Simulation summary

the product complex of the gas-phase ligand exchange Ir(EtCp)(CO)2 + Al(CH3)3 → Ir(CH3)(CO)2 + Al(EtCp)(CH3)2, singlet | PBE0-D3(BJ)//ωB97X-D3(BJ) (remark: not checked against measurements) | H(298 K) − ΣH(free reactants, 298 K): -13.5 kJ/mol
Mg_2/(2×1)-O/Mo(110) (θ_O = 0.5 ML, O at 3-fold hollow sites), lowest-energy configuration found, surface reaction allowed | r2SCAN+rVV10 (remark: it reacts with the surface, and a lower structure may well be missing) | minimum intra-cluster Mg-Mg bond length: 2.84 Å | shortest bond length to surface O: 1.96 Å | net Hirshfeld spin moment of the cluster: 0.0 μ_B | E_adh, frozen free-cluster reference (positive = bound): 4.68 eV
Ru(acac)3 on Ru(0001) precovered with 23.9 × 10¹⁴ B atoms/cm², 1.59 nm² cell, acac: acetylacetonate | r2SCAN+rVV10//rev-vdW-DF2 (remark: the same calculation in rev-vdW-DF2 missed its lab check on clean surfaces; the search may have missed a lower arrangement of the layer) | adsorption energy, with more negative values meaning stronger binding: -1.99 eV | adsorption energy penalty vs. the clean surface (positive = weaker binding): 1.81 eV
amorphous HfO2 with 6.7 OH per nm², surface O atom (bonded to 2 H and Hf; donating 2 H bonds to Cl; 0.2 Å above the adsorbate-free surface's top heavy atom) beside intact adsorbed WCl6, coverage 0.84 per nm² | HSE06 ΔSCF on r2SCAN+rVV10 geometries (remark: its lab check passed, but had no case like this; one small patch, and a learned potential made the glass; at best metastable, as a reacted form is lower; a bond of the surface opens) | binding energy Eb of the oxygen 1s level with respect to the vacuum level of the surface without adsorbates (calibrated to one measured line): 537.76 eV | binding energy offset of the oxygen 1s photoemission peak from the substrate's own peak: 3.41 eV
SiO2 [P3_121], (11-20) facet, α-quartz structure, 17.2 Å slab, relaxed in the 1×1 cell, a corrugated cut whose sides interlock by 1.41 Å, with O outermost on both sides, on one of the slab's two faces, for the O atom 2.36 Å below the outermost atom | r2SCAN meta-GGA (remark: may depend on the slab's thickness; the slab may have begun to change phase, so it may depend on the thickness; the clean faces are a reconstruction, which may need heat to form) | atomic displacement along the outward surface normal from the bulk-truncated position: -1.13 Å | in-plane displacement from the bulk position: 1.66 Å | Bader charge: -1.65 e | shortest O-Si interatomic distance: 1.646 Å
CH3N* dissociation to CH3* + N* on the RuAl(110) surface exposing both Al and Ru | r2SCAN+rVV10//rev-vdW-DF2 (remark: the same calculation in rev-vdW-DF2 missed its lab check; the slab's lower magnetic state isn't used) | activation barrier relative to the adsorbed reactant: 1.58 eV
amorphous In-Ga-Zn oxide (In:Ga:Zn = 5:1:6), O atom (bonded to 4 In; 2.99 Å from the defect) at an O vacancy holding one H (charge -1; as H on metal; the missing O was bonded to 2 In and 2 Zn; nearest metals Zn at 2.0 Å, In at 2.0 Å, Zn at 2.2 Å, In at 2.4 Å and Zn at 3.1 Å) | r2SCAN meta-GGA (remark: such values missed their lab check; a learned potential made the glass; it may ionize in a larger cell; metals trap two of the electrons, and in HSE06 such forms are almost never as stable as charge +1) | NQCC C_Q for ¹⁷O: -3.89 MHz | quadrupolar asymmetry: 0.29
amorphous ternary oxide containing indium and gallium in a mole ratio of 1 to 1, O atom (bonded to 3 Ga; 3.28 Å from the defect) at interstitial H (charge -1; as a hydroxyl; nearest metals Ga at 2.3 Å, Ga at 2.5 Å, In at 2.6 Å, Ga at 2.6 Å and In at 2.9 Å) | r2SCAN meta-GGA (remark: not checked against measurements; a learned potential made the glass; metals trap two of the electrons, and in HSE06 such forms are almost never as stable as charge +1; includes a lasting rearrangement of the glass; without the cell's charged background, about 0.2 eV higher per unit of positive charge; with the core hole its sign may differ) | O 1s binding energy shift in the initial-state approximation, relative to the O mean in the pristine film: -0.08 eV | initial-state O 1s core-level binding energy shift relative to the same atom in the defect-free structure: 0.10 eV
(0001)-oriented β-Si3N4 with 6.0 NH2 and 6.0 NH surface species per nm², band of the Si-N stretch of NH2 bonded to Si (mixed with the motion of the slab's own bonds; rock of NH2 bonded to Si; 7 modes per cell) at the reacting site after the step N-MoF5* + NH3 → N-MoF4(NH2)* + HF (earlier: MoF6 binds at N-H and loses F as HF; one surface proton had also moved), lateral cell size 1.5 nm² | rev-vdW-DF2 (remark: the product may have lower forms) | mean bond length ⟨r⟩ of the stretching bonds: 1.723 Å
N adsorbed on Si/Ti-terminated Ti5Si3(0001), weakest-bound N at 10.4 atoms/nm² (5/cell), most stable site, others still adsorbed | rev-vdW-DF2 (remark: metastable, as a structure with one of the layer's atoms under the surface lies lower) | Δz of N from the topmost clean-surface atoms (positive outward): 0.99 Å | shortest d(N–Si): 1.70 Å | shortest d(N–Ti): 1.85 Å | minimum separation between this N and the remaining N adatoms: 2.59 Å | N Bader charge: -1.66 e
amorphous-phase Ru36W24C40, liquid-quenched | DFT (PBEsol) (remark: some light atoms bonded to each other; not fully relaxed; a learned potential made the glass) | typical nearest-neighbour W–W separation: 2.82 Å | typical distance from W to its nearest Ru neighbor: 2.65 Å | typical distance from W to its nearest C neighbor: 2.08 Å | typical nearest-neighbour Ru–Ru separation: 2.66 Å | typical distance from Ru to its nearest C neighbor: 2.02 Å | typical nearest-neighbour C–C separation: 2.76 Å
wurtzite GaN [P63mc], B on Ga's site next to Mn on Ga's site, charge +1, spin 3/2, about C1 symmetry, nucleus: Ga with 4 N at 1.93 to 2.01 Å, 3.24 Å from the atom with the most spin | HSE06 hybrid DFT (remark: the isotropic part lacks core polarization) | ⁶⁹Ga principal hyperfine coupling constant (smallest in magnitude): 20.0 MHz | intermediate-magnitude principal value of the ⁶⁹Ga hyperfine tensor: 20.2 MHz | principal value of A(⁶⁹Ga) with the greatest magnitude: 24.6 MHz
amorphous In-Ga oxide (In:Ga = 1:5), Ga atom (with a share of the trapped electrons; neighbours O at 1.93, 1.97 and 2.00 Å; nearest metal Ga at 3.08 Å; 2.16 Å from the defect) at interstitial H (charge -1; as a hydroxyl; nearest metals Ga at 2.2 Å, Ga at 2.3 Å, In at 2.7 Å, Ga at 3.3 Å and Ga at 3.6 Å) | LAK ΔSCF on r2SCAN geometries (remark: not checked against measurements; a learned potential made the glass; the structure isn't a minimum in HSE06; it may ionize in a larger cell; metals trap two of the electrons, and in HSE06 such forms are almost never as stable as charge +1; without the cell's charged background, about 0.2 eV higher per unit of positive charge) | Ga 2p binding energy relative to the average for gallium in the defect-free film: -1.42 eV
ZrB2 [P6/mmm], Be on Zr's site, rich limits set by the pure elements or spontaneous vacancies, ignoring other compounds | r2SCAN meta-GGA (remark: not checked against measurements; may not be converged with the cell's size) | Be impurity formation energy in the Zr-rich limit, referenced to bulk Be: 4.50 eV | Be impurity formation energy in the B-rich limit, referenced to bulk Be: 1.30 eV
interstitial O near the interface of amorphous HfO2 on amorphous Al2O3, 5.5 Å into the amorphous Al2O3 from interface 1, bonded to 1 Al + 1 O at charge +1, bonded to 3 Al at charge -2, Fermi level at the VBM of amorphous HfO2, against O2 molecules | HSE06 hybrid DFT (remark: one site in one model; not converged with the cell's size; not checked against measurements) | formation energy of the defect with charge q = -2: 4.87 eV
cubic SrTiO3 (Pm-3m) doped with La on 12.5% of the Sr sites (2.1×10²¹ cm⁻³), periodically repeated neutral dopants, lattice constants fixed at the undoped r2SCAN values, no SOC | LAK on r2SCAN geometries (remark: not checked against measurements; forms that distort the whole host were lower) | host-core-aligned shift of the valence band maximum (VBM) with doping: -0.135 eV | band-unfolding weight of the VBM state: 99 % | projection of the VBM state onto La: 0.5 % | conduction-band shift ΔEc relative to the undoped crystal, aligned at the host cores: 0.097 eV | spectral weight retained by the conduction band edge: 100 % | La share of the CB edge: 0.6 %
dissociation of adsorbed Rh(CH2CHCH2)3 to adsorbed Rh(CH2CHCH2)2 and CH2CHCH2 on the Rh(111) surface with CO preadsorbed at a coverage of 7.6 nm⁻², simulation cell of 1.57 nm² in the surface plane | RPBE//rev-vdW-DF2 (remark: an adsorbed state may be short-lived; the path may rise further; only an estimate, as no saddle converged; the reactant is unbound in this method, so this means little) | activation barrier relative to the adsorbed reactant: 0.51 eV
gaseous Co(NH2)(cod), name: amido(1,5-cyclooctadiene)cobalt | PBE0-D3(BJ)//ωB97X-D3(BJ) (remark: not checked against measurements) | vertical IP: 6.60 eV | adiabatic IP: 5.90 eV | EA (adiabatic): 0.41 eV | vertical electron detachment energy of the anion: 0.55 eV
V_O defect in amorphous InGaZnO4 with a low density of 4.75 g/cm³, structure 8, 168 atoms per cell | r2SCAN + transition-state theory (remark: a learned potential made the glass; not checked against measurements; corrected for the glass's own relaxation; a lower path may be missing) | lg(D / cm² s⁻¹) at 100 °C for q = +2: -20.0 | lg(D / cm² s⁻¹) at 200 °C for q = +2: -16.3 | lg(D / cm² s⁻¹) at 300 °C for q = +2: -13.9 | lg(D / cm² s⁻¹) at 400 °C for q = +2: -12.3
homogeneous gas reaction WOCl4 + SiHCl → WO(SiHCl2)Cl3 (bond insertion) | collision theory for hard spheres 5 Å across (remark: not checked against measurements; no saddle was found, and the real rate may be far lower; may be far slower at low pressure) | decadic logarithm of an upper limit on the reaction rate constant in cm³ per molecule per second at 100 °C in the high-pressure limit: -9.5 | decadic logarithm of an upper limit on the reaction rate constant in cm³ per molecule per second at 200 °C in the high-pressure limit: -9.5 | decadic logarithm of an upper limit on the reaction rate constant in cm³ per molecule per second at 300 °C in the high-pressure limit: -9.4 | decadic logarithm of an upper limit on the reaction rate constant in cm³ per molecule per second at 400 °C in the high-pressure limit: -9.4
a single Na adatom on bare monoclinic ZrO2(-111) | DFT (PBEsol) (remark: the same calculation in r2SCAN+rVV10 missed its lab check on barriers) | lowest-barrier direction's hop activation energy: 0.452 eV | hopping diffusion barrier along the second easiest direction: 0.517 eV
α-Al2O3 [R-3c], Zn on Al's site next to interstitial H, net spin 2 μB at charge +2 and 1 μB at charge +1 | HISS (remark: it has rearranged away from the named sites; this method missed its lab check) | transition level ε(+2/+1) measured from the VBM: 0.92 eV | transition level ε(+2/+1) measured down from the CBM: 8.52 eV
AlN [F-43m], Bi_N at the ISF on the (111) plane, in the q = 0 charge state | PBEsol on rescaled r2SCAN geometries (VASP) (remark: not checked against measurements) | segregation energy at the site closest to the fault plane (negative = bound): 0.322 eV | minimum segregation energy among sites near the fault, negative if attractive: -0.163 eV
diamond cubic Si, defect pair of interstitial nickel and a substitutional indium dopant (Ni_i–In_Si), total magnetization (μB): 1 for q = 0, 0 for q = -1, metastable minimum for q = -1 | DD-r2SCAN | transition level ε(0/-1) measured from the VBM: 0.72 eV | transition level ε(0/-1) measured down from the CBM: 0.43 eV
anatase TiO2 (101) (bulk I41/amd, free-standing slab, 6 cation layers), dopants in the surface cation layer: 1 Hf for Ti in a bare 2×1 cell of 39 Å² | r2SCAN on r2SCAN+rVV10 geometries (remark: the same calculation in r2SCAN+rVV10 missed its lab check) | segregation energy from the film's middle (negative if favorable): -0.056 eV per Hf
pristine C54 TiSi2(001), surface Si atom (bonded to 2 Si and 4 Ti, and to W of the adsorbate; 0.1 Å below the adsorbate-free surface's top heavy atom) beside reacted WCl5 (split into Cl4W (on Si and Ti) and Cl (on Ti)), adsorbed at an areal density of 0.64/nm² | r2SCAN+rVV10 (remark: the thin slab distorts; the surface is metastable, as it has a lower form; other products may be lower) | Si-Si bond length (min): 2.42 Å | longest Si–Si bond: 2.61 Å | minimum bond distance r_min(Si–Ti): 2.52 Å | longest Si–Ti bond: 2.86 Å | Si(surface)-W(adsorbate) bond distance: 2.45 Å
Y_Hf defect near the interface between amorphous HfO2 and the amorphous InGaZn4O7 beneath it, z = 0.7 Å into a-HfO2 (z = 0 at interface 1), bonding neighbors: 5 O | r2SCAN meta-GGA (remark: one site in one model; involves a charge at which the stack's own anions bond to each other; the same calculation in HSE06 missed its lab check) | U_eff (q = 0): 0.18 eV
reaction Cu(dmap)2* + H* → Cu(dmap)* + Hdmap* on Al-terminated θ-CuAl2(001) precovered with 16.4 H per nm², 1.83 nm² cell, Hdmap: 1-dimethylamino-2-propanol, dmap: 1-dimethylamino-2-propoxide | harmonic transition-state theory on RPBE//rev-vdW-DF2 (remark: the surface itself rearranges; a bond is so stretched that an adsorbate may be little more than its pieces; the layer rearranges into a higher form than its reference, and a lower one may exist; an adsorbed state may be short-lived; it may split as it lands; the barrier may be far too high, as the path may not begin at the reactant's lowest pose; may include a further rebuilding of the surface; may be too fast, as any rise to the separated fragments isn't counted) | log10(kf/s⁻¹) at 200 °C, per site at unit coverages: -20.8 | log10(kf/s⁻¹) at 300 °C, per site at unit coverages: -14.8 | log10(kf/s⁻¹) at 400 °C, per site at unit coverages: -10.7
alpha-Ge, interstitial titanium (Ti_i), at the measured lattice, charge +2, spin 1, about C3v symmetry, nucleus: Ge with 4 Ge at 2.45 to 2.57 Å and 1 Ti at 2.83 Å, 2.83 Å from the atom with the most spin, mean of 3 alike | HSE06 hybrid DFT (remark: the isotropic part lacks core polarization) | a_iso(⁷³Ge): 2.06 MHz | uniaxial part (A∥ − A_iso)/2 of the Ge-73 hyperfine tensor: -0.62 MHz
ordered In0.5Al0.5P [P-4m2], calcium-for-aluminum substitution (CaAl), each chemical potential set to the energy per atom of the pure element | r2SCAN with HSE06 band edges (remark: not converged with the cell's size; not checked against measurements) | formation energy (EF = Eg/2): 0.30 eV | preferred defect charge q with the electron chemical potential at mid-gap: -1 e
Re(0001) + 3.8 F nm⁻² (terrace), etch step *ReF4 + *F → ReF5(g) (the Re is an adatom, and takes F from the terrace), lateral cell area of 1.05 nm² | transition-state theory on RPBE//r2SCAN+rVV10 (remark: not checked against measurements; the products lie above the transition state) | log10(k/s⁻¹) for barrier crossing at 25 °C: -7.7 | log10(k/s⁻¹) for barrier crossing at 250 °C: 0.7 | log10(k/s⁻¹) for barrier crossing at 600 °C: 5.2
amorphous In-Ga-Zn oxide (In:Ga:Zn = 5:1:3), O atom (bonded to 2 In and 2 Zn; 3.58 Å from the defect) at interstitial H (charge -1; as a hydroxyl; nearest metals In at 2.5 Å, In at 2.5 Å, Zn at 2.5 Å, In at 2.6 Å and In at 2.7 Å) | r2SCAN meta-GGA (remark: not checked against measurements; a learned potential made the glass; it may ionize in a larger cell; metals trap two of the electrons, and in HSE06 such forms are almost never as stable as charge +1; includes a lasting rearrangement of the glass; without the cell's charged background, about 0.2 eV higher per unit of positive charge; with the core hole its sign may differ) | O 1s binding energy shift in the initial-state approximation, relative to the O mean in the pristine film: -0.26 eV | initial-state O 1s core-level binding energy shift relative to the same atom in the defect-free structure: -0.21 eV